Calculations on Ir on Cd's site in zinc-blende CdS (F-43m) with DD-RSH-CAM yield a zero-phonon line energy E_ZPL for capture of an electron by the defect with charge +1 of 1.56 eV, a reorganization energy for electron capture by the q = +1 defect of 0.52 eV, an average phonon energy ⟨ħω⟩ for electron trapping at a defect of charge +1 of 36 meV, a lower bound on the Huang–Rhys factor S for electron capture in charge state +1 of 14.5, a classical energy barrier to non-radiative electron capture by the defect in charge state +1 of 0.52 eV and an emission peak energy for radiative electron capture in charge state +1 of 1.04 eV.

With DD-RSH-CAM, we obtain for Fe on Bi's site in rhombohedral Bi2Se3 (R-3m) (remark: this method missed its lab check on levels) a zero-phonon line energy E_ZPL for capture of an electron by the defect with charge 0 of 0.57 eV, a reorganization energy for electron capture by the q = 0 defect of 0.31 eV, an average phonon energy ⟨ħω⟩ for electron trapping at a defect of charge 0 of 17 meV, a lower bound on the Huang–Rhys factor S for electron capture in charge state 0 of 18.0 and a classical energy barrier to non-radiative electron capture by the defect in charge state 0 of 0.05 eV.

Calculations on Rh on Ca's site in CaF2 (Fm-3m) with hybrid DFT (HSE06) yield a ZPL energy for hole capture by the -1 charge state of 6.22 eV, a lattice relaxation energy for hole capture by the -1 charge state of 1.90 eV, a mean energy of the phonons coupled to hole capture by a centre of charge -1 of 41 meV, a lower bound on the Huang–Rhys factor S for hole capture in charge state -1 of 46.7, a classical barrier for nonradiative hole capture in charge state -1 of 2.46 eV and a luminescence peak if a centre of charge -1 captures a hole radiatively of 4.32 eV.

With r2SCAN with HSE06 band edges, we obtain for B-site Mn (MnB) in BN (boron nitride) (F-43m) (remark: this method missed its lab check on levels) a zero-phonon line energy E_ZPL for capture of an electron by the defect with charge +1 of 3.50 eV, a reorganization energy for electron capture by the q = +1 defect of 0.41 eV, an average phonon energy ⟨ħω⟩ for electron trapping at a defect of charge +1 of 131 meV, a lower bound on the Huang–Rhys factor S for electron capture in charge state +1 of 3.1, a classical energy barrier to non-radiative electron capture by the defect in charge state +1 of 5.90 eV and an emission FWHM at room temperature for electron capture in charge state +1 of 0.55 eV.